Calculations on Sr₂ZnGe₂OS₆ in P-42₁m with r²SCAN yield an effective mass of conduction electrons within the a–b plane of 0.31 mₑ and a m_e* along c of 0.34 mₑ.

With r2SCAN+rVV10, we obtain for CsBiBeS₃ in P2₁/m an electron effective mass along a direction 4° from [101] of 0.43 mₑ, an electron effective mass along b of 0.70 mₑ and an electron effective mass along [10−1] of 5.0 mₑ.

Calculations on Ag3SbSe2S2 in C2 with r2SCAN+rVV10 yield an effective electron mass at 30° to the ab-plane normal of 0.14 mₑ, an electron effective mass along b of 0.22 mₑ and a m_e* at 30° from a of 0.28 mₑ.

With r²SCAN, we obtain for O3-potassium chromium disulfide an effective mass of conduction electrons within the a–b plane of 0.56 mₑ and a m_e* along c of 1.1 mₑ.

Calculations on BaPdNpO₆ in P-31c with r²SCAN yield an effective mass of conduction electrons within the a–b plane of 4.0 mₑ and a m_e* along c of 15 mₑ.

With r2SCAN+U+rVV10, we obtain for Rb₂KVI₆ in R-3 an effective mass of conduction electrons within the a–b plane of 9.5 mₑ and a m_e* along c of 45 mₑ.

With r2SCAN+rVV10, we obtain for LiInSn₂Br₆ in R3 an effective mass of conduction electrons within the a–b plane of 0.69 mₑ and a m_e* along c of 0.72 mₑ.

With r2SCAN+rVV10, we obtain for BaUTe₆ in P2₁/c a m_e* along c of 0.95 mₑ and an electron effective mass along b of 5.5 mₑ.

Calculations on BiAuO3 in Pnma with r2SCAN+rVV10 yield an electron effective mass along b of 0.87 mₑ, a m_e* along c of 1.2 mₑ and an electron effective mass m_e* along the a direction of 5.7 mₑ.

With r2SCAN+rVV10, we obtain for Tl₃Nd₂DyS₆ in C2/m an electron effective mass m_e* along the a direction of 0.65 mₑ, an electron effective mass along b of 0.74 mₑ and an electron effective mass perpendicular to the ab plane of 6.2 mₑ.

With r2SCAN+rVV10, we obtain for LaAg₅Te₄ in Immm an electron effective mass m_e* along the a direction of 0.036 mₑ, an electron effective mass along b of 0.063 mₑ and a m_e* along c of 0.12 mₑ.

With r²SCAN, we obtain for LiTi₂(AsO₄)₃ in R-3c an effective mass of conduction electrons within the a–b plane of 3.7 mₑ and a m_e* along c of 3.2 mₑ.

With r²SCAN, we obtain for LaSeS in P2₁/c a m_e* along c of 0.38 mₑ, an electron effective mass along b of 0.39 mₑ and an electron effective mass m_e* along the a direction of 0.56 mₑ.

Calculations on K₄MnO₄ in P-1 with r2SCAN+U yield a m_e* at 2° from a of 2.9 mₑ, an electron effective mass at 18° from the normal to the ac plane of 3.8 mₑ and an effective electron mass at 13° to the ab-plane normal of 12 mₑ.

With r2SCAN+U, we obtain for MgFeAlO4 in P4122 a m_e* along c of 4.0 mₑ.

With r²SCAN, we obtain for Na2MnGaS4 in I-4 an effective mass of conduction electrons within the a–b plane of 20 mₑ and a m_e* along c of 16 mₑ.

With r²SCAN, we obtain for HfTiSi₂O₈ in I-4m2 an effective mass of conduction electrons within the a–b plane of 3.8 mₑ and a m_e* along c of 13 mₑ.

Calculations on BaInTaO₅ in C2/c with r²SCAN yield an electron effective mass along b of 0.40 mₑ, an electron effective mass along a direction 14° from [101] of 0.46 mₑ and an electron effective mass along a direction 10° from [10−1] of 0.71 mₑ.

Calculations on Ag₆Se₂S in P4₂/mnm with r²SCAN yield an effective mass of conduction electrons within the a–b plane of 0.30 mₑ and a m_e* along c of 0.12 mₑ.

Calculations on Cs₂RbHg₂Br₇ in I4/mmm with r2SCAN+rVV10 yield an effective mass of conduction electrons within the a–b plane of 0.25 mₑ and a m_e* along c of 1.1 mₑ.

With r²SCAN, we obtain for delta-Y2S3 in P21/m an electron effective mass along b of 0.40 mₑ, an electron effective mass m* along a direction tilted 3° from the reciprocal axis a* of 1.1 mₑ and an electron mass 3° off the c-axis of 3.8 mₑ.

Calculations on KCrOsO₆ in P312 with r²SCAN yield an effective mass of conduction electrons within the a–b plane of 7.3 mₑ and a m_e* along c of 14 mₑ.

Calculations on RbDy(SO4)2 in Pnna with r²SCAN yield an electron effective mass m_e* along the a direction of 1.2 mₑ, a m_e* along c of 7.9 mₑ and an electron effective mass along b of 20 mₑ.

With r2SCAN+U, we obtain for Co₈O₂(TeO₆)(AsO₄)₂ in P2₁/c an electron mass 3° off the c-axis of 0.49 mₑ, an electron effective mass along b of 0.55 mₑ and an electron effective mass m* along a direction tilted 3° from the reciprocal axis a* of 0.70 mₑ.

With r2SCAN+rVV10, we obtain for CsRbP₃ in Fmmm a m_e* along c of 0.38 mₑ, an electron effective mass along b of 0.75 mₑ and an electron effective mass m_e* along the a direction of 2.4 mₑ.

With r2SCAN+rVV10, we obtain for C₆H₁₆N₂O₆ in P2₁ an electron effective mass along [10−1] of 4.7 mₑ and an electron effective mass along a direction 12° from [101] of 20 mₑ.

Calculations on Sr₂InAlO₅ in Cmc2₁ with r²SCAN yield an electron effective mass m_e* along the a direction of 0.34 mₑ, an electron effective mass along b of 0.37 mₑ and a m_e* along c of 0.42 mₑ.

With r2SCAN+rVV10, we obtain for Rb₂PaI₅Cl in I4mm an effective mass of conduction electrons within the a–b plane of 36 mₑ and a m_e* along c of 20 mₑ.

With r2SCAN+rVV10, we obtain for C₉H₁₈B₁₀ in P-1 a m_e* at 4° from a of 5.5 mₑ.

With r2SCAN+rVV10, we obtain for K₃Mg₂SnCl₉ in P-3m1 an effective mass of conduction electrons within the a–b plane of 0.43 mₑ and a m_e* along c of 0.55 mₑ.

With r²SCAN, we obtain for Na₃TbEr₂S₆ in C2/m an electron effective mass m_e* along the a direction of 0.48 mₑ, an electron effective mass along b of 0.48 mₑ and an electron effective mass perpendicular to the ab plane of 0.72 mₑ.

With r²SCAN, we obtain for Rb2Zn(SO4)2·6H2O in P21/c an electron mass 6° off the c-axis of 0.50 mₑ, an electron effective mass m* along a direction tilted 6° from the reciprocal axis a* of 0.52 mₑ and an electron effective mass along b of 0.53 mₑ.